DFT results

Compound & Symmetry & Functional & Result \\
\hline
rhombohedral HfZrVSe6 & No. 146 & DFT-LDA & DOS within ~0.2 eV of EF 0.533 states/eV per atom; spin polarisation near the Fermi level 76.19 %; maximum atom-resolved spin moment 1.096 Bohr magnetons \\
Ag2Cu4Ir & Imm2 & GGA-PBEsol & DOS within ~0.2 eV of EF 0.564 states/eV per atom \\